r²SCAN run on alpha-quartz SiO₂ (space group #154), Mg_Si–N_O pair, C1-symmetric defect with net charge +2 finished: bond length N-O (the shortest at the defect) = 1.284 Å, net spin moment = 1 μB
LAK on r2SCAN geometries run on low-density non-crystalline InGaZnO₄ (mass density 5.53 g/cm³), In atom (bonded to 5 O; 3.72 Å from the defect) at interstitial H (charge -1; as H on metal; nearest metals In at 1.9 Å, In at 2.0 Å, In at 3.6 Å, In at 3.7 Å and In at 3.7 Å) (remark: such values missed their lab check, which had only other elements; a learned potential made the glass; usually not the lowest form at this charge) finished: quadrupole coupling C_Q of ¹¹⁵In = -277 MHz